Calculated properties

crystal, space group, case, method, remark, result
gas-phase reaction CuCl(SMe2) → CuCl + Me2S, -, -, PBE0-D3(BJ), this method missed its lab check, bond strength as the dissociation enthalpy at T = 298 K 173.0 kJ mol⁻¹; molar reaction entropy Δ_rS_m at 298 K and 1 bar 141 J/(mol K)
pseudomorphic iron on a bare TiN (111) surface terminated by titanium, -, film thickness of 2 monolayers, r2SCAN+rVV10, the slab's magnetism may be an artefact, workfunction 3.85 eV; d_min between first-ML atoms and substrate Ti 2.71 Å; net Bader charge per atom of the first layer -0.48 e; absolute Hirshfeld spin moment per atom of the top layer 3.21 μB; surface-layer d-band centre with respect to the Fermi level -1.21 eV
Mo_i in amorphous Zr2Al2O7, -, "lowest-energy site per supercell, averaged over supercells", DD-PBE0 on r2SCAN geometries, not checked against measurements; a learned potential made the glass; an electronic state is unsure, (2+/0) defect level above the top of the valence band 4.51 eV
bare TiN(100), -, "S atom (bonded to H and C, and to Ti of the surface) of intact adsorbed PhSH, coverage 0.86 per nm²", PBEsol ΔSCF on r2SCAN+rVV10 geometries, not checked against measurements, "core-level S 2p3/2 binding-energy shift (relative to S bonded to H and C in gaseous PhSH, after adding the adsorbate-free surface's work function) -2.08 eV"
CCHCHCHC adsorbed on Al-terminated Al3Ta(110), -, -, rev-vdW-DF2, -, "d_min(C–Al), adsorbate C to surface Al 1.96 Å; d_min(C–Ta), adsorbate C to surface Ta 2.24 Å; longest carbon-carbon bond length in the adsorbate 1.41 Å; max. C-H bond length (adsorbate) 1.10 Å"
the gas-phase dissociative ionization e⁻ + HfCl4(py) → HfCl3(py) + Cl⁺ + 2 e⁻, -, py: pyridine, B2GP-PLYP-D3(BJ)//ωB97X-D3(BJ), not checked against measurements, 0 K thermochemical threshold energy 17.75 eV
SiO2 on the polar faces of Al0.25Ga0.75N, -, O atom (bonded to 2 Si at 1.65 Å with an angle of 141°; 6.2 Å into the amorphous SiO2 from the interface at the metal face (0001) of Al0.25Ga0.75N) in a stack, HSE06 ΔSCF, atoms' shifts narrowly missed their lab check; one small model of the interface, O 1s BE shift (reference: mean peak position inside the amorphous SiO2 film) 0.20 eV
bixbyite In2O3, Ia-3, "As on O's site, in its lowest form at each charge", DD-r2SCAN, not checked against measurements, "charge-state +1 relaxation volume, Fermi level pinned to the valence band edge 17.6 Å3; relaxation volume for q = +1, EF at the CBM 23.3 Å3; min. slope of formation energy vs. (001) biaxial tensile strain across orientational variants of the defect, q = +1, EF = VBM -312 meV/%; max. slope of formation energy vs. (001) biaxial tensile strain across orientational variants of the defect, q = +1, EF = VBM -6 meV/%; dE_f/dε for uniaxial stress ∥ [110] (ε > 0 in tension, q = +1, EF = E_VBM, min. over orientations) -154 meV/%; max ∂E_form/∂ε for [110] uniaxial stress, tension positive, maximum taken over orientations, charge state q = +1, εF = VBM 35 meV/%"
monoclinic HfO2(001) on amorphous SiO2, -, Hf atom (bonded to 7 O at 2.00 to 2.22 Å; 2.6 Å from the defect's centre; 1.5 Å into the monoclinic HfO2 from the interface) at interstitial H (charge +1; 0.4 Å into the amorphous SiO2 from the interface) in a stack, r2SCAN ΔSCF on HSE06 geometries, atoms' shifts narrowly missed their lab check; one small model of the interface; the frozen core made Hf's shifts 21% too large in test molecules, shift in the hafnium 4f binding energy from its average in the interior of the monoclinic HfO2 in the structure without the defect 0.52 eV
amorphous-phase InGaZnO4, -, "O atom (bonded to 2 In and 1 Zn; to 3 In without the defect; 3.43 Å from the defect) at an O vacancy holding two H (charge 0; as two H on metals; the missing O was bonded to 1 In, 1 Ga and 1 Zn; nearest metals Ga at 1.8 Å, Zn at 2.2 Å, In at 2.3 Å, Zn at 2.8 Å and Ga at 3.6 Å)", HSE06 on r2SCAN geometries, such values missed their lab check; a learned potential made the glass; includes a lasting rearrangement of the glass, C_Q(¹⁷O) 5.82 MHz
elementary step Si3H8* → SiH3SiH2SiH2* + H* on the Si termination of C54-TiSi2(111) at 8.8 nm⁻² Si precoverage, -, cell cross-section 1.36 nm^2, RPBE//rev-vdW-DF2, not checked against measurements, reaction energy with each species adsorbed separately -0.59 eV
antipolar Pbca-HfO2 with 12.5% of the host cations replaced by gallium and 12.5% by niobium, -, "unstressed, disorder represented by a single Hf24Ga4Nb4O64 quasirandom cell", r2SCAN+rVV10, -, V per cation 32.02 Å3
"vacancy-compensated In-doped ZrO2 (monoclinic, P21/c) with 6.25% In on cation sites and 1.56% vacancies on O sites", -, "epitaxially strained to the (001) plane of the polar phase at +2% biaxial strain, in its own lowest-energy orientation, single Zr30In2O63 SQS", r2SCAN+rVV10, not checked against measurements, "mean static relative permittivity at constant strain 19.3; strain-clamped static permittivity along the film normal, with both the long axis and the twofold axis in the plane of the film 21.7; average ion-clamped dielectric constant ε∞ 4.80; smallest principal component of the clamped static dielectric tensor 16.2; second-largest principal static permittivity at constant strain 19.9; largest principal low-frequency dielectric constant, clamped (fixed strain) 21.7"
"anatase TiO2:Y,Ta (1 Y and 1 Ta at Ti sites, 16-formula-unit cell)", -, "energetically most favorable arrangement found, stress-free cell (P1), referred to ideal anatase axes with a ≤ b, mechanically clamped single-domain response at 0 K", DFT (PBEsol), "the same calculation in r2SCAN+rVV10 missed its lab check; seems to include a switch that may be irreversible; the cell is polar, so this may be a frozen ferroelectric's response", "effective k value along b over ±1 MV/cm 85.3; change in b-axis polarization from 0 to 1 MV/cm, for the stiffer sign of the field 5.22 μC/cm²; energy stored per unit volume in a 1 MV/cm field along the stiffer of the ±b directions 2.57 J/cm³; field-induced polarization at 1 MV/cm along b in the softer sense 9.71 μC/cm²; dielectric energy density at 1 MV/cm applied in the more easily polarised sense of the b axis 2.92 J/cm³"
a shorted capacitor of polar (Pca21) Hf0.5Zr0.5O2 (001) between W(110) electrodes, -, "8 cation planes thick, ordered alloy, bcc W strained to fit the film, abrupt single-domain model, polarization counted from cubic fluorite, with 1/2 O added for each outermost cation at its top interface, polarized toward the top interface", PBEsol with a finer k-mesh on r2SCAN+rVV10 geometries, the same calculation in HSE06 missed its lab check, electron Schottky barrier height with polarization pointing away from the interface 1.32 eV; Schottky barrier for electrons ΦBn (P toward the contact) 1.20 eV; hole barrier Φh at the interface with negative bound polarization charge 2.72 eV; p-type Schottky barrier with polarisation pointing towards the interface 2.85 eV
CH3C(C)O/Co(0001), -, -, r2SCAN+rVV10//rev-vdW-DF2, the same calculation in rev-vdW-DF2 missed its lab check, "ΔEf (vs. CH4(g), H2O(g), H2(g)) 3.92 eV"
gaseous SbFCl, -, name: chlorofluoroantimony, binary-encounter-Bethe (BEB) theory on Hartree-Fock orbitals with an ωB97M-V threshold, not checked against measurements, "kiz (Maxwellian, Te = 2 eV) 2.8e-16 m³/s; kiz (Maxwellian, Te = 3 eV) 2e-15 m³/s; kiz (Maxwellian, Te = 5 eV) 1.2e-14 m³/s; kiz (Maxwellian, Te = 10 eV) 5.7e-14 m³/s"
Pt(111)/w-Al0.67Sc0.33N(0001)/Pt(111) capacitor in short circuit, -, "8 cation planes thick, ordered alloy with zigzag chains of the rarer cation, fcc Pt strained to fit the film, single domain, with 1 N added for each outermost cation at its top interface, polarized away from the top interface", PBEsol on r2SCAN+rVV10 geometries, not checked against measurements; an interface reacted, top-interface n-type SBH change from its stoichiometric value 0.33 eV
H_i near the a-HfO2/a-InGaZnO4 interface, -, "1.3 Å from interface 1 in a-HfO2, bonded to 1 O for q = +1 and to 2 Hf for q = -1", r2SCAN meta-GGA, one site in one model; one charge is only metastable; includes a wider rearrangement of the stack; its depth differs with its charge; the same calculation in HSE06 missed its lab check, +1/-1 CTL referenced to the VBM of amorphous InGaZnO4 2.83 eV
gas-phase reaction e + CF3CHFCF3 → CF3CHCF3 + F⁺ + 2e, -, "parent molecule: 1,1,1,2,3,3,3-heptafluoropropane", ωB97M-V//ωB97X-D3(BJ), -, 0 K thermochemical threshold energy 22.09 eV
α-Al2O3, -, "substitutional Mg impurity at the Al site, charge +1, spin 1, about C1 symmetry, nucleus: O with 3 Al at 1.87 to 2.05 Å and 1 Mg at 2.36 Å, with the most spin", PBEsol on HSE06 geometries, -, a_iso(¹⁷O) -12.1 MHz; b(¹⁷O) in A∥ = a + 2b -36.8 MHz; eQV_zz/h at the ¹⁷O nucleus -6.97 MHz; Voronoi spin population of the atom 0.482 electrons
"In-Ga-Zn oxide (amorphous, 1:3:2 metal atomic ratio)", -, "In atom (with a share of the trapped electrons; neighbours O at 2.25, 2.30, 2.35, 2.56 and 2.64 Å; nearest metal Zn at 2.84 Å; 3.27 Å from the defect) at interstitial H (charge -1; as a hydroxyl; nearest metals Ga at 2.3 Å, Zn at 2.6 Å, Ga at 2.7 Å, Zn at 2.9 Å and Zn at 3.3 Å)", LAK on r2SCAN geometries, "such values missed their lab check, which had only other elements; a learned potential made the glass; metals trap two of the electrons, and in HSE06 such forms are almost never as stable as charge +1", quadrupole coupling constant C_Q of ¹¹⁵In -229 MHz; asymmetry parameter η of the electric field gradient tensor 0.39
an isolated pair of neutral Ar and Fe atoms, -, "lowest electronic state found, relative to the separate atoms", scalar-relativistic PBE0, not checked against measurements, E_int at R = 0.5 Å 907.5 eV; E_int at R = 0.6 Å 521.6 eV; E_int at R = 0.7 Å 289.0 eV; E_int at R = 0.8 Å 166.5 eV; E_int at R = 0.9 Å 103.5 eV; E_int at R = 1 Å 68.48 eV
CH3C(CH2)(CH3)NH2 on β-Mo2N(001) with both Mo and N atoms in the terminating layer, -, -, rev-vdW-DF2, -, "d_min(C–Mo), adsorbate C to surface Mo 2.24 Å; d_min(N–Mo), adsorbate N to surface Mo 2.25 Å; longest carbon-carbon bond length in the adsorbate 1.54 Å; length of the C–N bond in the adsorbed state 1.52 Å"